r²SCAN ΔSCF on r²SCAN+rVV10 geometries gives a C atom (bonded to 3 H and C; C-C 1.53 Å; one of 3 alike) of intact adsorbed Hf(NEtMe)4 on F-terminated α-cristobalite SiO<sub>2</sub>(101) (4.9 F/nm²) (coverage 0.61 × 10¹⁴ cm⁻²) (remark: not checked against measurements) a C 1s photoelectron peak shift on the binding-energy scale, taking C bonded to 3 H and one C in vapor-phase TEMAH as zero of 0.52 eV, an initial-state C 1s core-level binding-energy shift (reference: C bonded to 3 H and C in gaseous Hf(NEtMe)4) of 0.99 eV and a final-state relaxation contribution to the C 1s BE shift with respect to the C atom bonded to 3 H and C in the gas-phase tetrakis(ethylmethylamido)hafnium molecule of -0.47 eV.
r²SCAN ΔSCF on r²SCAN+rVV10 geometries predicts that a C atom (bonded to H and 2 C; one of 3 alike) of intact adsorbed pyridine on (111) face of silicon whose topmost atoms each carry a single fluorine atom (coverage 0.87 × 10¹⁴ cm⁻²) (remark: not checked against measurements; an idealized termination; less sure, as electrons probably drifted into a level that the hole pulls down) has a ΔE<sub>B</sub>(C 1s) vs. C bonded to H and 2 C in pyridine gas, averaged over 3 such atoms of 1.10 eV and a final-state (screening) part of the C 1s shift (relative to C bonded to H and 2 C in gaseous pyridine, a mean over 3 such atoms) of -1.49 eV.
HSE06 ΔSCF on r²SCAN+rVV10 geometries gives a C atom (bonded to 3 H and C; one of 4 alike) of intact adsorbed Si(OEt)4 on HfO<sub>2</sub>(-111) (monoclinic, clean surface) (coverage 0.76 × 10¹⁴ cm⁻²) (remark: not checked against measurements) a ΔE<sub>B</sub>(C 1s) versus C bonded to 3 H and C in Si(OEt)4 vapour of 0.03 eV.
RPBE ΔSCF on r²SCAN+rVV10 geometries gives a C atom (bonded to 3 H and C; one of 3 alike) of intact adsorbed tBuOH on clean Cu(111) surface (coverage 1.14 × 10¹⁴ cm⁻²) (remark: not checked against measurements; the hole is probably overscreened in this small cell) a core-level C 1s binding-energy shift (relative to C bonded to 3 H and C in gaseous tBuOH, after adding the adsorbate-free surface's work function) of -0.91 eV.